Task: estimate the binary-encounter-Bethe (BEB) theory on G0W0 levels//ωB97X-D3(BJ) result for gaseous YFCl2 (name: dichlorofluoroyttrium) (remark: not checked against measurements).
Answer: σ$_{max}$ (total electron-impact ionization) 12.1 Å² and electron energy at the peak of the ionisation cross section 74 eV